Computed values

Crystal; System; Method; Remark; Mixing enthalpy ΔH_mix with respect to Al2TeSe and Al2TeS in the same 2D structure [meV per atom]
Al8 S3 Se1 Te4; isolated sheet; r²SCAN; doubtful: the cell and its end members may not have kept one structure; -0.668